near-interface V_O, monoclinic ZrO2(001) on amorphous SiO2, layer: amorphous SiO2, distance from interface 2: 1.9 Å, bonded atoms: 2 Si
functional: TASK
remark: one site in one model; shallow levels aren't counted
stable charge with the Fermi level at the VBM of monoclinic ZrO2: 2 e
stable charge with the Fermi level at the CBM of monoclinic ZrO2: 0.00 e